Computed values

At the r2SCAN level, trigonal VMoN₂ (P-3m1) shows an a of 2.805 Å, a unit-cell edge length c of 5.469 Å, a volumetric mass density of 7.795 g/cm^3, a nearest-neighbor distance averaged over all atoms of 2.091 Å and a minimum distance between any two atoms of 2.061 Å.
At the PBEsol level, V(P)× (next to 1 P) in monoclinic ordered W₀.₅Mo₀.₅P₁.₅As₀.₅ (Cm) (36-atom supercell, referenced to the pure elements) shows a formation energy E_f of 3.39 eV.
At the SevenNet-0 (machine-learned potential) level, Al(Si) in tetragonal HfVSi (P4/nmm) (1 out of 8) shows a substitution energy of 1.72 eV.
At the r2SCAN level, Ge substituting for Ga (site 1 of 2) in Ga2InP3 (P3m1) (1 in 8) shows an a of 3.990 Å, a unit-cell edge length c of 9.682 Å, a mean dopant–neighbour distance over the 4 closest atoms of 2.431 Å and a volume change per atom of 1.171 %.